First-principles data

BaUO$_4$ (R$\bar{3}$m, #166) was studied in DFT-r2SCAN, where its bulk modulus equals 139 GPa.